Calculated properties

rev-vdW-DF2 run on HCl on unpassivated, bare Co(0001), coverage 1.19 per nm², intact (remark: at best metastable, as a reacted form is lower in r2SCAN+rVV10) finished: shortest Cl_ads–Co_surf bond distance = 2.63 angstrom
rev-vdW-DF2 run on SiCl3CH3 adsorbate on the Co/Si-terminated CoSi(100) facet (remark: an adsorbed state has a lower form, perhaps behind a barrier) finished: smallest bond length between Cl of the adsorbate and Co of the surface = 2.40 angstrom, adsorbate C–H bond length = 1.10 angstrom, adsorbate C–Si bond length = 1.84 angstrom, longest Si–Cl bond in the adsorbed species = 2.10 angstrom